- an O vacancy with added NH near the interface of amorphous SiO2 on amorphous InGaZnO4, 0.8 Å into the amorphous InGaZnO4 from interface 1: TASK (remark: one site in one model; includes a wider rearrangement of the stack; the same calculation in HSE06 missed its lab check) (+2/0) charge transition level above the VBM of amorphous InGaZnO4 0.28 eV